First-principles data

dissociative ionization of gaseous PtBr(CO) into Pt(CO) + Br⁺ + 2 e⁻ by electron impact
functional: r2SCAN-D4//ωB97X-D3(BJ)
remark: not checked against measurements
thermodynamic energy threshold E_thr at 0 K: 14.50 eV

gas-phase DEA pathway from RuF2(OH) to the fragment anion OH⁻ and its neutral counterpart RuF2
functional: B2GP-PLYP-D3(BJ)//ωB97X-D3(BJ)
remark: not checked against measurements
thermodynamic energy threshold E_thr at 0 K: 0.66 eV